We ran r²SCAN on YAgCu (I4mm) and found that its density of states within about 0.2 eV of the Fermi energy is 0.389 states/eV per atom, its average Fermi velocity is 5.943 10⁵ m/s, its unscreened plasma energy averaged over polarisation directions is 4.692 eV, its ab-plane unscreened plasma frequency is 4.940 eV, its unscreened plasma frequency along c is 4.151 eV and its directionally averaged resistivity–mean free path product is 15.21 10⁻¹⁶ Ω m².
We ran HSE on PtAu2 (C2/m) (+2.4% uniaxial strain parallel to [100]) and found that its mean atomic volume is 16.7 A^3/atom.
When monoclinic CaGe2O5 is calculated with RS-DDH, the theoretical electronic band gap is 5.65 eV.
We ran GGA-PBEsol on NbMo3 (P4/mmm) (remark: doubtful) and found that its average Fermi velocity is 6.766 10⁵ m/s.
We ran r²SCAN on In2AlGaB2N6 (P1) (at 4.5 gigapascals) and found that its lowest optical-branch frequency at the BZ center (negative for an imaginary mode) is 117.6 cm-1, its average high-frequency dielectric constant is 5.367 and its long-wavelength refractive index n∞ averaged over polarisation directions is 2.317.
When AgAlCl4 (I-4) is calculated with PBEsol+D3, the theoretical smallest direct gap is 3.851 eV.
When Ru2O2IBr3 (P1) is calculated with PBEsol+DMFT, the theoretical electronic band gap is 0.00 eV.
When ZrMn2 (I4/mmm) is calculated with HSE, the lowest optical-branch frequency at the BZ center (negative for an imaginary mode) is 140.9 cm-1.